crystal; system; functional; remark; initial-state In 1s core-level binding energy shift relative to the In average in the defect-free film [eV]; ΔEB(In 1s, initial state) with respect to the same site in the defect-free cell [eV]
amorphous ternary oxide containing indium and zinc in a mole ratio of 5 to 1; "In atom (with a share of the trapped electrons; neighbours O at 2.13, 2.19 and 2.36 Å; nearest metal Zn at 2.66 Å; 3.1 Å from the defect) at interstitial H (charge -1; as a hydroxyl; nearest metals Zn at 2.3 Å, Zn at 2.6 Å, In at 2.7 Å, In at 2.7 Å and In at 3.0 Å)"; r²SCAN; "not checked against measurements; a learned potential made the glass; it may ionize in a larger cell; metals trap two of the electrons, and in HSE06 such forms are almost never as stable as charge +1; includes a lasting rearrangement of the glass; without the cell's charged background, about 0.2 eV higher per unit of positive charge; with the core hole its sign may differ"; 0.42; 0.08
amorphous In-Ga-Zn-O (In:Ga:Zn = 3:1:1); "In atom (bonded to 5 O; to 6 O without the defect; 2.50 Å from the defect) at an O vacancy (charge +2; the missing O was bonded to 2 In and 2 Zn; nearest metals Zn at 2.2 Å, In at 2.5 Å, Zn at 2.6 Å, In at 2.7 Å and Zn at 3.6 Å)"; r²SCAN; "not checked against measurements; a learned potential made the glass; without the cell's charged background, about 0.2 eV higher per unit of positive charge; with the core hole its sign may differ"; 0.44; 0.58
amorphous In-Ga-Zn-O (In:Ga:Zn = 2:1:3); "In atom (bonded to 5 O; 2.97 Å from the defect) at interstitial H (charge +1; as a hydroxyl; nearest metals Ga at 2.2 Å, Zn at 2.4 Å, Zn at 2.6 Å, Ga at 2.9 Å and In at 2.9 Å)"; r²SCAN; "not checked against measurements; a learned potential made the glass; without the cell's charged background, about 0.2 eV higher per unit of positive charge; with the core hole its sign may differ"; 0.20; 0.11
amorphous In-Ga-Zn-O (In:Ga:Zn = 3:2:1); "In atom (bonded to 7 O; 3.96 Å from the defect) at interstitial H (charge +1; as a hydroxyl; nearest metals In at 2.3 Å, In at 2.5 Å, In at 2.6 Å, Zn at 2.7 Å and In at 2.8 Å)"; r²SCAN; "not checked against measurements; a learned potential made the glass; without the cell's charged background, about 0.2 eV higher per unit of positive charge; with the core hole its sign may differ"; 0.39; 0.12
amorphous ternary oxide containing indium and gallium in a mole ratio of 2 to 1; "In atom (bonded to 7 O; 2.73 Å from the defect) at interstitial H (charge +1; as a hydroxyl; nearest metals In at 2.5 Å, In at 2.6 Å, In at 2.7 Å, In at 2.7 Å and Ga at 3.2 Å)"; r²SCAN; "not checked against measurements; a learned potential made the glass; without the cell's charged background, about 0.2 eV higher per unit of positive charge; with the core hole its sign may differ"; -0.06; -0.03
amorphous ternary oxide containing indium and zinc in a mole ratio of 1 to 5; "In atom (bonded to 4 O; 3.79 Å from the defect) at interstitial H (charge -1; as a hydroxyl; nearest metals Zn at 2.5 Å, Zn at 2.5 Å, Zn at 2.6 Å, Zn at 2.7 Å and In at 2.9 Å)"; r²SCAN; "not checked against measurements; a learned potential made the glass; it may ionize in a larger cell; metals trap two of the electrons, and in HSE06 such forms are almost never as stable as charge +1; includes a lasting rearrangement of the glass; without the cell's charged background, about 0.2 eV higher per unit of positive charge; with the core hole its sign may differ"; 0.52; 0.02
amorphous In-Zn oxide (In:Zn = 2:1); "In atom (bonded to 6 O; 2.75 Å from the defect) (the lower in shift of 2 such) at interstitial H (charge -1; as a hydroxyl; nearest metals In at 2.4 Å, In at 2.7 Å, In at 2.7 Å, In at 2.8 Å and Zn at 2.8 Å)"; r²SCAN; "not checked against measurements; a learned potential made the glass; the structure isn't a minimum in HSE06; it may ionize in a larger cell; metals trap two of the electrons, and in HSE06 such forms are almost never as stable as charge +1; without the cell's charged background, about 0.2 eV higher per unit of positive charge; with the core hole its sign may differ"; -0.24; -0.08
amorphous ternary oxide containing indium and gallium in a mole ratio of 1 to 5; "In atom (with a share of the trapped electrons; neighbours O at 2.15, 2.16, 2.19 and 2.27 Å; nearest metal Ga at 2.65 Å; 1.77 Å from the defect) at an O vacancy holding one H (charge -1; as H on metal; the missing O was bonded to 1 In and 2 Ga; nearest metals Ga at 1.7 Å, In at 1.8 Å, Ga at 2.2 Å, Ga at 3.2 Å and Ga at 3.3 Å)"; r²SCAN; "not checked against measurements; a learned potential made the glass; metals trap two of the electrons, and in HSE06 such forms are almost never as stable as charge +1; without the cell's charged background, about 0.2 eV higher per unit of positive charge; with the core hole its sign may differ"; 0.12; 0.06
amorphous In-Ga-Zn-O (In:Ga:Zn = 2:3:1); "In atom (bonded to 6 O; 3.27 Å from the defect) at an O vacancy with one H 2.0 Å away (charge -1; as H on metal; the missing O was bonded to 1 In and 2 Ga; the metals nearest to the vacant site are In at 1.5 Å, Ga at 2.0 Å, Ga at 2.6 Å, Zn at 3.3 Å and Ga at 3.4 Å)"; r²SCAN; "not checked against measurements; a learned potential made the glass; it may ionize in a larger cell; metals trap two of the electrons, and in HSE06 such forms are almost never as stable as charge +1; without the cell's charged background, about 0.2 eV higher per unit of positive charge; with the core hole its sign may differ"; 0.03; 0.07
amorphous In-Ga-Zn-O (In:Ga:Zn = 1:1:2); "In atom (bonded to 5 O; 3.92 Å from the defect) at interstitial H (charge -1; as a hydroxyl; nearest metals Zn at 2.5 Å, Zn at 2.6 Å, Ga at 2.7 Å, In at 2.9 Å and Zn at 3.0 Å)"; r²SCAN; "not checked against measurements; a learned potential made the glass; metals trap two of the electrons, and in HSE06 such forms are almost never as stable as charge +1; includes a lasting rearrangement of the glass; without the cell's charged background, about 0.2 eV higher per unit of positive charge; with the core hole its sign may differ"; 0.14; -0.17
amorphous-phase InGaZnO4; "In atom (bonded to 5 O; to 6 O without the defect; 2.57 Å from the defect) at interstitial H (charge +1; as a hydroxyl; nearest metals Zn at 2.6 Å, In at 2.6 Å, Ga at 2.6 Å, In at 2.7 Å and Zn at 2.8 Å)"; r²SCAN; "not checked against measurements; a learned potential made the glass; includes a lasting rearrangement of the glass; without the cell's charged background, about 0.2 eV higher per unit of positive charge; with the core hole its sign may differ"; 0.11; 0.22
amorphous In-Ga-Zn-O (In:Ga:Zn = 4:1:1); "In atom (bonded to 5 O; to 6 O without the defect; 2.31 Å from the defect) at an O vacancy (charge 0; the missing O was bonded to 3 In and 2 Zn; nearest metals In at 1.5 Å, In at 2.3 Å, In at 2.4 Å, Zn at 2.4 Å and Zn at 2.5 Å)"; r²SCAN; "not checked against measurements; a learned potential made the glass; with the core hole its sign may differ"; 0.37; 0.45
amorphous In-Ga-Zn-O (In:Ga:Zn = 1:3:2); "In atom (bonded to 5 O; 3.11 Å from the defect) at interstitial H (charge +1; as a hydroxyl; nearest metals Zn at 2.3 Å, In at 2.6 Å, Ga at 2.8 Å, Zn at 2.9 Å and Ga at 2.9 Å)"; r²SCAN; "not checked against measurements; a learned potential made the glass; includes a lasting rearrangement of the glass; without the cell's charged background, about 0.2 eV higher per unit of positive charge; with the core hole its sign may differ"; 0.24; -0.01
amorphous In-Ga-Zn-O (In:Ga:Zn = 5:1:3); "In atom (neighbours O at 2.12, 2.14, 2.18, 2.19, 2.44 and 2.59 Å; nearest metal Zn at 3.31 Å; 2.68 Å from the defect) at interstitial H (charge +1; as a hydroxyl; nearest metals In at 2.6 Å, In at 2.6 Å, In at 2.7 Å, In at 2.7 Å and In at 2.8 Å)"; r²SCAN; "not checked against measurements; a learned potential made the glass; without the cell's charged background, about 0.2 eV higher per unit of positive charge; with the core hole its sign may differ"; 0.42; 0.26
amorphous ternary oxide containing indium and zinc in a mole ratio of 1 to 2; "In atom (bonded to 5 O; to 4 O without the defect; 3.46 Å from the defect) at interstitial H (charge +1; as a hydroxyl; nearest metals Zn at 2.3 Å, Zn at 2.4 Å, Zn at 2.5 Å, In at 2.6 Å and Zn at 2.7 Å)"; r²SCAN; "not checked against measurements; a learned potential made the glass; includes a lasting rearrangement of the glass; without the cell's charged background, about 0.2 eV higher per unit of positive charge; with the core hole its sign may differ"; 0.03; -0.13
amorphous ternary oxide containing indium and zinc in a mole ratio of 1 to 3; "In atom (bonded to 5 O; 3.89 Å from the defect) at an O vacancy (charge 0; the missing O was bonded to 4 Zn; nearest metals Zn at 1.2 Å, Zn at 1.5 Å, Zn at 2.6 Å, Zn at 3.0 Å and Zn at 3.0 Å)"; r²SCAN; "not checked against measurements; a learned potential made the glass; it may ionize in a larger cell; includes a lasting rearrangement of the glass; with the core hole its sign may differ"; -0.04; -0.01
amorphous In-Ga-Zn-O (In:Ga:Zn = 10:1:1); "In atom (bonded to 5 O; 3.16 Å from the defect) at an O vacancy (charge +2; the missing O was bonded to 3 In; nearest metals In at 1.8 Å, In at 2.4 Å, In at 2.5 Å, In at 3.2 Å and In at 3.3 Å)"; r²SCAN; "not checked against measurements; a learned potential made the glass; without the cell's charged background, about 0.2 eV higher per unit of positive charge; with the core hole its sign may differ"; 0.23; -0.01
amorphous In-Ga-Zn-O (In:Ga:Zn = 2:1:1); "In atom (bonded to 5 O; 3.11 Å from the defect) at an O vacancy holding two H (charge 0; as two H on metals; the missing O was bonded to 3 In; nearest metals In at 1.9 Å, In at 2.1 Å, In at 2.3 Å, In at 3.1 Å and Ga at 3.4 Å)"; r²SCAN; "not checked against measurements; a learned potential made the glass; with the core hole its sign may differ"; 0.11; 0.08
amorphous ternary oxide containing indium and gallium in a mole ratio of 1 to 1; "In atom (with a share of the trapped electrons; neighbours O at 2.05, 2.23, 2.31 and 2.41 Å; nearest metal In at 2.70 Å; 3.71 Å from the defect) at interstitial H (charge -1; as a hydroxyl; nearest metals Ga at 2.3 Å, Ga at 2.6 Å, In at 2.6 Å, In at 2.9 Å and Ga at 3.1 Å)"; r²SCAN; "not checked against measurements; a learned potential made the glass; metals trap two of the electrons, and in HSE06 such forms are almost never as stable as charge +1; includes a lasting rearrangement of the glass; without the cell's charged background, about 0.2 eV higher per unit of positive charge; with the core hole its sign may differ"; 0.30; 0.09
amorphous In2O3; "In atom (with a share of the trapped electrons; neighbours O at 2.08, 2.13, 2.17 and 2.59 Å; nearest metal In at 2.89 Å; 1.43 Å from the defect) at an O vacancy with one H 3.3 Å away (charge -1; as H on metal; the missing O was bonded to 3 In; the metals nearest to the vacant site are In at 1.4 Å, In at 1.9 Å, In at 2.3 Å, In at 3.1 Å and In at 3.8 Å)"; r²SCAN; "not checked against measurements; a learned potential made the glass; metals trap two of the electrons, and in HSE06 such forms are almost never as stable as charge +1; without the cell's charged background, about 0.2 eV higher per unit of positive charge; with the core hole its sign may differ"; 0.46; 0.25
amorphous ternary oxide containing indium and zinc in a mole ratio of 1 to 1; "In atom (bonded to 5 O; to 4 O without the defect; 2.66 Å from the defect) at interstitial H (charge +1; as a hydroxyl; nearest metals Zn at 2.2 Å, In at 2.6 Å, In at 2.7 Å, In at 2.7 Å and In at 2.9 Å)"; r²SCAN; "not checked against measurements; a learned potential made the glass; without the cell's charged background, about 0.2 eV higher per unit of positive charge; with the core hole its sign may differ"; 0.53; 0.12
amorphous In-Ga-Zn oxide (In:Ga:Zn = 3:1:2); "In atom (bonded to 6 O; to 5 O without the defect; 3.98 Å from the defect) at an O vacancy holding two H (charge +2; as one H on metal and a hydroxyl; the missing O was bonded to 4 In; nearest metals In at 2.1 Å, In at 2.3 Å, In at 2.3 Å, In at 2.6 Å and Ga at 3.5 Å)"; r²SCAN; "not checked against measurements; a learned potential made the glass; without the cell's charged background, about 0.2 eV higher per unit of positive charge; with the core hole its sign may differ"; 0.67; 0.01
amorphous In-Ga oxide (In:Ga = 3:1); "In atom (bonded to 6 O; 3.59 Å from the defect) at an O vacancy holding one H (charge -1; as H on metal; the missing O was bonded to 3 In and 1 Ga; nearest metals In at 2.1 Å, In at 2.2 Å, Ga at 2.5 Å, In at 2.7 Å and In at 3.6 Å)"; r²SCAN; "not checked against measurements; a learned potential made the glass; it may ionize in a larger cell; metals trap two of the electrons, and in HSE06 such forms are almost never as stable as charge +1; without the cell's charged background, about 0.2 eV higher per unit of positive charge; with the core hole its sign may differ"; 0.17; 0.12
amorphous In-Ga-Zn-O (In:Ga:Zn = 5:1:6); "In atom (bonded to 6 O; to 5 O without the defect; 3.17 Å from the defect) at an O vacancy (charge +2; the missing O was bonded to 3 In; nearest metals In at 2.1 Å, In at 2.3 Å, In at 2.4 Å, In at 3.0 Å and In at 3.2 Å)"; r²SCAN; "not checked against measurements; a learned potential made the glass; without the cell's charged background, about 0.2 eV higher per unit of positive charge; with the core hole its sign may differ"; 0.21; -0.01
amorphous ternary oxide containing indium and gallium in a mole ratio of 1 to 2; "In atom (bonded to 5 O; to 6 O without the defect; 2.22 Å from the defect) at an O vacancy (charge +2; the missing O was bonded to 1 In and 2 Ga; nearest metals Ga at 2.0 Å, Ga at 2.1 Å, In at 2.2 Å, Ga at 3.3 Å and Ga at 3.5 Å)"; r²SCAN; "not checked against measurements; a learned potential made the glass; without the cell's charged background, about 0.2 eV higher per unit of positive charge; with the core hole its sign may differ"; 0.27; 0.49